ZrTiBr2 (P3m1), sheet, 3 layers | LDA | density of states within about 0.2 eV of the Fermi level: 0.607 states/eV per atom